crystal; space group; functional; density [g/cm³]; atomization energy per atom [eV/atom]; density of states at the Fermi energy [per eV per atom]
NiGa₂; Fm3̄m, #225; r2SCAN; 7.39; 3.76; 0.39
NaRu₂As₂; I4/mmm, #139; r2SCAN+rVV10; 7.06; 4.53; 0.471